La₂Pd₃GaAl₄ in P-4m2 by r2SCAN => absorption of a small sphere in water (400 to 700 nm) 24 μm²/μm³, absorption of a small sphere in water (700 to 1350 nm) 5.4 μm²/μm³
ZrPd₅ in C2/m by r2SCAN => absorption of a small sphere in water (400 to 700 nm) 11 μm²/μm³, absorption of a small sphere in water (700 to 1350 nm) 4.4 μm²/μm³
Ca₂Pt₃AuSn₄ in P-4m2 by r2SCAN => absorption of a small sphere in water (400 to 700 nm) 28 μm²/μm³, absorption of a small sphere in water (700 to 1350 nm) 5.6 μm²/μm³
Mg₃Rh₅P₂ in P4/mbm by r2SCAN => absorption of a small sphere in water (400 to 700 nm) 21 μm²/μm³, absorption of a small sphere in water (700 to 1350 nm) 5.2 μm²/μm³
LaMgCu₂Al in I-4m2 by r2SCAN => absorption of a small sphere in water (400 to 700 nm) 23 μm²/μm³, absorption of a small sphere in water (700 to 1350 nm) 5.6 μm²/μm³
Mn₂FeGe₃ in Cmmm by r2SCAN => absorption of a small sphere in water (400 to 700 nm) 15 μm²/μm³, absorption of a small sphere in water (700 to 1350 nm) 5.2 μm²/μm³
UNpMnFe in F-43m by r2SCAN => absorption of a small sphere in water (400 to 700 nm) 8.7 μm²/μm³, absorption of a small sphere in water (700 to 1350 nm) 2.3 μm²/μm³
Hf₂TaVGe₂ in Immm by r2SCAN => absorption of a small sphere in water (400 to 700 nm) 14 μm²/μm³, absorption of a small sphere in water (700 to 1350 nm) 4.9 μm²/μm³
Pd₄BiSb in C2/m by r2SCAN => absorption of a small sphere in water (400 to 700 nm) 18 μm²/μm³, absorption of a small sphere in water (700 to 1350 nm) 5.7 μm²/μm³
Zr4CSb2N in P-3m1 by r2SCAN => absorption of a small sphere in water (400 to 700 nm) 16 μm²/μm³, absorption of a small sphere in water (700 to 1350 nm) 5.3 μm²/μm³
TiNi₆Zn in P4/mmm by r2SCAN => absorption of a small sphere in water (400 to 700 nm) 10 μm²/μm³, absorption of a small sphere in water (700 to 1350 nm) 2.5 μm²/μm³
Hf₃IrCu₂Al₃ in P-62m by r2SCAN => absorption of a small sphere in water (400 to 700 nm) 15 μm²/μm³, absorption of a small sphere in water (700 to 1350 nm) 5.8 μm²/μm³
Nb₄NiBi₂ in I4/mcm by r2SCAN => absorption of a small sphere in water (400 to 700 nm) 11 μm²/μm³, absorption of a small sphere in water (700 to 1350 nm) 4.4 μm²/μm³
Sr₃Zn₄ in Immm by r2SCAN => absorption of a small sphere in water (400 to 700 nm) 41 μm²/μm³, absorption of a small sphere in water (700 to 1350 nm) 5.7 μm²/μm³
Ca3Ni6GaB2 in R-3m by r2SCAN => absorption of a small sphere in water (400 to 700 nm) 24 μm²/μm³, absorption of a small sphere in water (700 to 1350 nm) 5.9 μm²/μm³
Co2CuGe in I4/mmm by r2SCAN => absorption of a small sphere in water (400 to 700 nm) 17 μm²/μm³, absorption of a small sphere in water (700 to 1350 nm) 5.0 μm²/μm³
YSc2Al6 in P6/mmm by r2SCAN => absorption of a small sphere in water (400 to 700 nm) 12 μm²/μm³, absorption of a small sphere in water (700 to 1350 nm) 5.1 μm²/μm³
La₂Au₃Al in Pmm2 by r2SCAN => absorption of a small sphere in water (400 to 700 nm) 28 μm²/μm³, absorption of a small sphere in water (700 to 1350 nm) 5.8 μm²/μm³
Y₂MoRu₅B₂ in P4/mbm by r2SCAN => absorption of a small sphere in water (400 to 700 nm) 8.9 μm²/μm³, absorption of a small sphere in water (700 to 1350 nm) 3.8 μm²/μm³
TaCo₂Zn in Fm-3m by r2SCAN => absorption of a small sphere in water (400 to 700 nm) 8.4 μm²/μm³, absorption of a small sphere in water (700 to 1350 nm) 4.1 μm²/μm³
Ag₂SbS₃ in Imm2 by r2SCAN+rVV10 => absorption of a small sphere in water (400 to 700 nm) 12 μm²/μm³, absorption of a small sphere in water (700 to 1350 nm) 5.8 μm²/μm³
Ca₂Pd₃Ga₄ in Fmmm by r2SCAN => absorption of a small sphere in water (400 to 700 nm) 22 μm²/μm³, absorption of a small sphere in water (700 to 1350 nm) 3.7 μm²/μm³
BaCaAg2Bi2 in P-3m1 by r2SCAN+rVV10 => absorption of a small sphere in water (400 to 700 nm) 11 μm²/μm³, absorption of a small sphere in water (700 to 1350 nm) 2.2 μm²/μm³
Y3Pt7Ga4 in C2/m by r2SCAN => absorption of a small sphere in water (400 to 700 nm) 15 μm²/μm³, absorption of a small sphere in water (700 to 1350 nm) 5.6 μm²/μm³
Ba₃LaZn₄ in P4/mmm by r2SCAN => absorption of a small sphere in water (400 to 700 nm) 31 μm²/μm³, absorption of a small sphere in water (700 to 1350 nm) 7.3 μm²/μm³
Pd₈BAs₂ in C2/m by r2SCAN => absorption of a small sphere in water (400 to 700 nm) 17 μm²/μm³, absorption of a small sphere in water (700 to 1350 nm) 5.2 μm²/μm³
Hf₃Au₂Zn₄ in C2/m by r2SCAN => absorption of a small sphere in water (400 to 700 nm) 16 μm²/μm³, absorption of a small sphere in water (700 to 1350 nm) 5.6 μm²/μm³
Nb₆BiSb in Pm-3 by r2SCAN => absorption of a small sphere in water (400 to 700 nm) 9.9 μm²/μm³, absorption of a small sphere in water (700 to 1350 nm) 3.6 μm²/μm³
ordered SnSb₀.₅As₀.₅ in R3m by r2SCAN+rVV10 => absorption of a small sphere in water (400 to 700 nm) 7.9 μm²/μm³, absorption of a small sphere in water (700 to 1350 nm) 2.8 μm²/μm³
SrAu2Ge2 in I4/mmm by r2SCAN => absorption of a small sphere in water (400 to 700 nm) 15 μm²/μm³, absorption of a small sphere in water (700 to 1350 nm) 8.7 μm²/μm³
BaSr₃Au₃ in Cmcm by r2SCAN => absorption of a small sphere in water (400 to 700 nm) 63 μm²/μm³, absorption of a small sphere in water (700 to 1350 nm) 7.0 μm²/μm³
Y₂MnFeCl₂ in P3m1 by r2SCAN+rVV10 => absorption of a small sphere in water (400 to 700 nm) 16 μm²/μm³, absorption of a small sphere in water (700 to 1350 nm) 5.8 μm²/μm³